Calculated properties

Q: What does GGA-PBEsol give for neutral Va_Si (site 3 of 3) in VNi2Si3 (P-4m2, No. 115) (supercell size: 24 atoms, reference: pure elements)?
A: The formation energy E_f is 2.5 eV.